DFT results

dimorphite (As4S3) [Pnma] by r2SCAN+rVV10 → density 3.55 g/cm³, energy above competing phases 16 meV/atom, cohesive energy 3.19 eV/atom [experiment: density = 3.58 g/cm³ (dimorphite, measured density)]
Hf3Mo4S14 [P312] by r2SCAN+rVV10 → density 5.19 g/cm³, energy above competing phases 14 meV/atom, cohesive energy 5.48 eV/atom
Li2TiMoO6 [R3] by r2SCAN → density 4.20 g/cm³, energy above competing phases 51 meV/atom, cohesive energy 5.62 eV/atom
MnRhO4 [I41md] by r2SCAN+U → density 6.23 g/cm³, states at Fermi level 0.116 per eV per atom
TiW₂Os [F4̄3m, #216] by r2SCAN → density 16.47 g/cm³, energy above competing phases 147 meV/atom, cohesive energy 7.44 eV/atom, states at Fermi level 0.27 per eV per atom
LiYSnBi [P4/nmm, #129] by r2SCAN → density 6.97 g/cm³, energy above competing phases 70 meV/atom, cohesive energy 3.49 eV/atom, states at Fermi level 0.44 per eV per atom
D88 Zr₅Si₃ by r2SCAN → density 5.81 g/cm³, energy above competing phases 22 meV/atom, cohesive energy 6.17 eV/atom, states at Fermi level 0.37 per eV per atom [experiment: density = 5.99 g/cm³]
Rb₂Li₂Mg₃H₃F₇ [Immm, #71] by r2SCAN+rVV10 → density 3.28 g/cm³, energy above competing phases 31 meV/atom, cohesive energy 3.96 eV/atom
Pt2MoO4 [R-3m] by r2SCAN → density 9.94 g/cm³, energy above competing phases 166 meV/atom, cohesive energy 5.21 eV/atom, states at Fermi level 0.12 per eV per atom
Hf3V4O16 [C2], no spin by r2SCAN+U → density 6.51 g/cm³
CaLaBC2 [I4mm] by r2SCAN → density 4.28 g/cm³, energy above competing phases 49 meV/atom, cohesive energy 5.82 eV/atom
FeCoNi4 [C2/m] by r2SCAN → density 9.02 g/cm³, energy above competing phases 32 meV/atom, cohesive energy 4.71 eV/atom, states at Fermi level 0.64 per eV per atom